* bare monoclinic ZrO2(001) substrate, ordered monolayer of the thiol C4H10S (R-SH → RS* + H*, R = butyl, H* on a surface anion): rev-vdW-DF2 (remark: this kind of calculation missed its lab check) packing density with the lowest energy per molecule (out of 2.48 and 3.73) 2.48 molecules/nm²
* clean Ta(110), ordered monolayer of the thiol C11H24S (R-SH → RS* + ½ H2, R = undecyl): BEEF-vdW on rev-vdW-DF2 geometries (remark: this kind of calculation missed its lab check) packing density with the lowest energy per molecule (out of 3.72, 4.35 and 5.21) 4.35 molecules/nm²